Calculated properties

| Compound | System | Functional | Remark | Result |
|---|---|---|---|---|
| substitutional Sn at the Co site of the coincident-site heterointerface between Si-terminated CoSi2(111) and a two-layer graphene stack | 1 solute atom/1.10 nm², supercell matching 3:7 surface cells, rotation θ = 10.9°, ε(graphene) = 0.1%, 0.1% | rev-vdW-DF2 | the same calculation in r2SCAN missed its lab check; an idealized interface, with no sites tried inside the graphene | Rice-Wang ΔW_sep per solute, solute retained on the cleaved CoSi2 surface (< 0 embrittling) -0.37 eV |
| Cl at the W Σ3 (112) symmetric tilt GB with [1-10] tilt axis (bcc) | 1 solute atom per 0.74 nm² | PBEsol | only its sign in r2SCAN was checked against measurements | effect of solute on work of separation, per solute atom, Rice-Wang (positive = cohesion-enhancing, negative = embrittling), without solute rearrangement to other surface sites -5.26 eV |
| manganese impurity at the CSL Σ3 (111)[1-10] symmetric tilt boundary in face-centred cubic iridium | 1 solute atom per 0.77 nm² | RPBE | only its sign in r2SCAN was checked against measurements | solute-induced change in the work of separation per solute atom in the Rice-Wang model, lowest-energy site on either fracture surface (negative = embrittling) -0.15 eV |
| Al-terminated θ-CuAl2(001)/O-terminated α-quartz SiO2(0001) coincidence interface with Ni on the Cu site | interfacial solute density of one atom per 1.08 nm², 3:5 surface cells in coincidence at 15°, SiO2 side strained by 3.5% and -0.4% | RPBE | the same calculation in r2SCAN missed its lab check; an idealized interface, with no sites tried inside the SiO2; the partner has distorted; the conductor would break within itself first; the fracture surfaces are metastable; the bare oxygen-rich face may have a lower form | Rice-Wang ΔW_sep per solute, solute retained on the cleaved CuAl2 surface (< 0 embrittling) 0.14 eV |
| ruthenium on Sc sites in the Al3Sc(111) / Ta-terminated WC-type TaN(0001) coincidence interface | interfacial solute density of one atom per 0.87 nm², 1:4 surface cells in coincidence at 0°, TaN side strained by -1.6% and -1.6% | RPBE | the same calculation in r2SCAN missed its lab check; an idealized interface, with no sites tried inside the TaN; the conductor would break within itself first | Rice-Wang ΔW_sep per solute, solute retained on the cleaved TaN surface (< 0 embrittling) 1.52 eV |
| Sn at the [1-210](10-13) STGB in hcp Ru (tilt axis [1-210], boundary plane (10-13)) | 1 solute atom per 0.67 nm² | PBEsol | only its sign in r2SCAN was checked against measurements | effect of solute on work of separation, per solute atom, Rice-Wang (positive = cohesion-enhancing, negative = embrittling), without solute rearrangement to other surface sites -2.09 eV |
| interstitial F at the Σ5 (310)[001] symmetric tilt grain boundary in rock-salt TiN | 1 solute atom per 0.57 nm² | r2SCAN | not checked against measurements | solute-induced change in the work of separation per solute atom in the Rice-Wang model, lowest-energy site on either fracture surface (negative = embrittling) -2.36 eV; Δ(2γ_int), solute at its most stable site on either fracture surface -0.67 J/m^2; surface binding energy of the solute with respect to an interstitial site in bulk TiN, most stable site on either fracture surface, negative for binding -7.75 eV |